revPBE gives Sc₂MnFeO₆ [R3, no. 146] (remark: not the ground state; doubtful: it includes the strain energy of another functional's geometry) an E_form of -2.4 eV/atom.

PBEsol gives Ge₃P₄ [Fd3̄m, no. 227] an E_form of 0.2 eV/atom.

PBE gives Ca₅MnAl₄Ge₅ [P3m1, no. 156] an E_form of -0.4 eV/atom.

PBE predicts that PZT 50/50 [Amm2, no. 38] has an E_form of -2.5 eV/atom.

PET-OMat-S (machine-learned potential) predicts that SrIn₂Si₂ [I4/mmm, no. 139] has an E_form of -0.1 eV/atom.

RPBE gives PtIn₄ [Im3̄m, no. 229] an E_form of -0.1 eV/atom.

PBEsol predicts that In₅Al₂GaSe₈ [C2, no. 5] has an E_form of -0.5 eV/atom.

SevenNet-0 (machine-learned potential) gives Cu₂AuAg [Pmm2, no. 25] an E_form of 0.0 eV/atom.